Simulation summary

formula  symmetry  system  theory  remark  result
CaAuSn  Imm2  (101) surface, ending in half a plane of Ca over Ca and 2 Sn and, on the other side, ending in half a plane of Ca over 2 Au  r2SCAN  -  average surface energy 0.99 J/m²; isotropic part of the mean tensile surface stress -0.5 N/m
wurtzite-stannite Cu$_{2}$CdGeSe$_{4}$  -  self-trapped hole (STH)  r2SCAN  no self-trapped carrier was found  self-trapping energy E$_{ST}$ 0.00 eV
Gd$_{3}$Ir(0 1 0)  Pnma, orthorhombic  top layer Gd, then GdIr  r2SCAN  -  magnetization integrated within the sphere around each topmost Gd atom 7.27 μ_B
Sc2TeS2  Immm  Mg on Sc's site  DD-RSH-CAM  further charges may be stable  charge-state transition level (0/−1) referenced to the VBM 0.08 eV; charge-state transition level (0/−1) under the CBM 1.69 eV
2H-WS2  P63/mmc  Mg on W's site, in the growth that favours it most  r2SCAN+rVV10 with HSE06 band edges  further charges may be stable  formation energy with the Fermi level at midgap 3.31 eV
TiCuGa$_{2}$(0 0 1)  P4/mmm, tetragonal  top layer TiCu, then 2 Ga  r2SCAN  -  work function φ 4.07 eV
LaRhSi  P213  (100) surface, ending in Si over La  r2SCAN  -  specific surface energy 1.46 J/m²
Sr$_{3}$ZnNb$_{2}$O$_{9}$(11$\bar{2}$1)  P$\bar{3}$m1, trigonal  top layer O (out of NbO$_{2}$), then SrO, NbO (out of NbO$_{2}$) and SrO, from the bulk band edges  r2SCAN  -  conduction band minimum below the vacuum level 2.13 eV
NiS6F2  C2/m  (010) surface, ending in F over 2 S, from the bulk band edges  HSE06  -  valence band maximum below the vacuum level 6.77 eV
bixbyite Y$_{2}$O$_{3}$  -  La-on-Y substitution (La$_{Y}$), 8a site at (0, 0, 0)  r2SCAN with HSE06 band edges  -  charge-state transition level (0/−1) referenced to the VBM 5.29 eV; charge-state transition level (0/−1) under the CBM 0.36 eV
Sr$_{2}$ZrO$_{4}$  Pbam, orthorhombic  Tb-on-Sr substitution (Tb$_{Sr}$)  r2SCAN with HSE06 band edges  further charges may be stable  number of unpaired non-4f electrons (q = +1) 0.00; number of unpaired non-4f electrons (q = 0) 1
InAl3P4  P-43m  (100) surface, ending in half a plane of InAl over 2 P  r2SCAN  -  occupied surface-state energy relative to the VBM 0.25 eV; mean in-plane tensile surface stress 1.1 N/m
Sr$_{2}$Cu$_{2}$S$_{3}$(3 1 0)  C2/m, monoclinic  top layer Cu, then Sr, from the bulk band edges  HSE06  -  valence band maximum below the vacuum level 4.43 eV
NiCoCr$_{4}$S$_{8}$(1 1 0)  F$\bar{4}$3m, cubic  top layer 2 S, then 2 Cr, from the bulk band edges  r2SCAN  -  valence band maximum below the vacuum level 5.92 eV
Ni0.938Zn0.062O  Fm-3m  random alloy  r2SCAN+U  -  average magnitude of the local Ni spin moment (atomic spheres) 1.66 μ_B
Cu$_{6}$TaNbS$_{8}$(1 0 0)  P$\bar{4}$m2, tetragonal  top layer half a plane of Cu$_{2}$S$_{2}$, then CuNbS$_{2}$, Cu$_{2}$S$_{2}$ and CuTaS$_{2}$, from the bulk band edges  r2SCAN  -  conduction band minimum below the vacuum level 3.14 eV
Ba$_{2}$Pt  P$\bar{3}$m1, trigonal  -  r2SCAN+rVV10  -  DOS at E$_{F}$ with SOC 0.45 per eV per atom
CsLiSO$_{4}$  Pnma, orthorhombic  Zn-on-Li substitution (Zn$_{Li}$)  r2SCAN with HSE06 band edges  The perfect crystal gains by a distortion that a defect or a carrier set off in another calculation, so it is probably unstable at 0 K, and these numbers are for the undistorted form  emission linewidth at 300 K for hole capture by the -1 charge state 0.84 eV
IrBi2  P21/c  (100) surface, ending in Bi over Ir  r2SCAN+rVV10  -  work function φ 4.49 eV
Sc$_{2}$Al(0001)  P6$_{3}$/mmc, hexagonal  top layer Sc, then ScAl  r2SCAN  -  work function φ 2.68 eV
Sr2ZnWO6  P21/c  Li on Sr's site  HSE06  The perfect crystal gains by a distortion that a defect or a carrier set off in another calculation, so it is probably unstable at 0 K, and these numbers are for the undistorted form  charge-state transition level (+1/−1) referenced to the VBM 0.98 eV; charge-state transition level (+1/−1) under the CBM 3.60 eV
K-phase YSiO$_{2}$N  C2/c, monoclinic  Mg-on-Y substitution (Mg$_{Y}$), at (0, 0.01, 0.25) on a 4e lattice site  r2SCAN with HSE06 band edges  further charges may be stable; By its imaginary polar vibration the perfect crystal would distort at 0 K, and these numbers are for the undistorted form  zero-phonon energy for electron capture at a centre of charge 0 4.24 eV; reorganisation energy λ for electron capture by a centre of charge 0 1.48 eV; average phonon energy for electron capture in charge state 0 72 meV; classical electron capture barrier ΔE$_{b}$ (initial charge 0) 1.30 eV; emission peak energy for radiative electron capture in charge state 0 2.77 eV; full width at half maximum of the emission band at 300 K for electron capture at charge 0 0.82 eV
LiPdGaF6  P-31c  (10-10) surface, ending in LiF2 (out of LiGaF4) over GaF2 (out of LiGaF4) and Pd2F4, from the bulk band edges  r2SCAN  -  valence band maximum below the vacuum level 8.07 eV
paratellurite (TeO$_{2}$)  -  missing O atom (v$_{O}$)  DD-RSH-CAM  further charges may be stable  charge-state transition level (+2/0) referenced to the VBM 2.28 eV; charge-state transition level (+2/0) under the CBM 2.66 eV
Ag$_{2}$HgSnSe$_{2}$S$_{2}$(0 0 1)  C2, monoclinic  top layer half a plane of Hg, then Se, from the bulk band edges  r2SCAN+rVV10  -  valence band maximum below the vacuum level 5.48 eV
ilmenite-type CuVO$_{3}$(20$\bar{2}$5)  R$\bar{3}$, rhombohedral  top layer 2 O, then Cu, from the bulk band edges  r2SCAN  -  valence band maximum below the vacuum level 5.73 eV
Ba$_{3}$Pd  Cmcm, orthorhombic  -  r2SCAN+rVV10  -  shortest Ba–Pd distance 3.11 Å
Sr4ZnIn3  P4/mmm  (110) surface, ending in Sr4ZnIn3 over Sr4ZnIn3  r2SCAN  -  outward relaxation of surface Zn atoms relative to the slab center -0.27 Å; outward relaxation of surface In atoms relative to the slab center -0.13 Å
InGa2N3  Cmc21  Sn on In's site, in equilibrium with the phases into which the crystal would decompose  r2SCAN with HSE06 band edges  -  defect formation energy of the +1 charge state for E$_{F}$ at the valence band edge -1.35 eV; defect formation energy of the 0 charge state for E$_{F}$ at the valence band edge 0.79 eV
Al2MoO6  P42/mnm  O vacancy, site 8j at 0.3 0.3 0.33  r2SCAN with HSE06 band edges  further charges may be stable  no. of unpaired electrons for defect charge +2 0.00; no. of unpaired electrons for defect charge +1 1
Pb$_{3}$ZrTi$_{2}$O$_{9}$  Pmm2, orthorhombic  Pb-on-Zr antisite defect (Pb$_{Zr}$)  r2SCAN with HSE06 band edges  -  charge-state transition level (0/−2) referenced to the VBM 1.89 eV; charge-state transition level (0/−2) under the CBM 1.50 eV
rock-salt SnTe(1 1 1)  -  top layer half a plane of Te, then Sn  r2SCAN+rVV10  -  mean in-plane tensile surface stress 0.6 N/m